First-principles data

HfV3B8 (space group P6/mmm)
functional: PET-OMat-S (machine-learned potential)
volume per atom: 8.4 Å³/atom

NbRu4Mo (space group P-6m2), on the lattice of NbW4Mo
functional: r2SCAN
isotropically averaged Drude plasma energy: 4.102 eV
ħω_p,ab: 3.572 eV
free-carrier plasma energy in the c direction: 4.996 eV
orientationally averaged ρλ figure of merit: 15.44 10⁻¹⁶ Ω m²
ρλ perpendicular to the c-axis: 18.64 10⁻¹⁶ Ω m²
c-axis resistivity–mean free path product: 11.50 10⁻¹⁶ Ω m²

GaAl5P6 (space group P-4m2)
functional: PBEsol
volume per atom: 20.4 Å³/atom

In3GaTe4 (space group Cmcm)
functional: PBEsol
formation energy from the elements: -0.25 eV atom⁻¹

Ba3Pb2SnS6 (space group C2)
functional: r2SCAN
lattice constant a: 7.618 Å
unit cell dimension b: 13.29 Å
c lattice constant: 7.569 Å
crystal density: 5.219 g/cc
mean nearest-neighbour (NN) spacing: 2.888 Å
β angle of the conventional unit cell: 109.2 deg

HfZrInAl (space group P4mm), on the lattice of HfTiInAl
functional: HSE06
computed electronic band gap: 0.00 eV

CdPb2S3 (space group Immm), +1.6% biaxial strain in the (001) plane, other dimensions held
functional: r2SCAN
mean nearest-neighbour (NN) spacing: 2.825 Å
minimum distance from S to its nearest neighbors: 2.750 Å
longest S bond length in the first coordination shell: 3.085 Å

half-Heusler TiRhSb
functional: PET-OMAD-S (machine-learned potential)
volume per atom: 18.6 Å³/atom